Formula	Symmetry	System	Functional	Result
ordered In0.5Ga1.5NAs	#6	uniaxial strain ∥ [010]: +1%	MACE-MPA-0 (machine-learned potential)	volume 18.4 Å³ per atom
MoHfCO	#156	-	PBE	density of states within about 0.2 eV of the Fermi level 0.386 states/eV per atom; mean Fermi velocity 2.396 10⁵ m/s
cubic perovskite NbSrO3	#221	(001) biaxial strain, ε = -0.75%	PBEsol	density of states within about 0.2 eV of the Fermi level 0.232 states/eV per atom; energy relative to the unstrained cell 1.891 meV/atom; mean in-plane stress, positive in tension -3.167 GPa
CoCuPt	#216	-	PBE	density of states within about 0.2 eV of the Fermi level 1.362 states/eV per atom; mean Fermi velocity 2.130 10⁵ m/s; spin polarisation near the Fermi level -77.15 %; largest spin moment on one atom 1.947 μB